At the DFT (r2SCAN) level, a Cl-for-Se substitution neighboring a N-for-Se substitution in 2H-tungsten diselenide (2H polytype, at the measured lattice, charge 0, C3v symmetry) shows a mean distance from N to 3 W neighbours (for the defect's N) of 1.995 Å, a mean distance from Cl to 3 W neighbours (for the defect's Cl) of 2.545 Å and a net spin moment of 0 μB.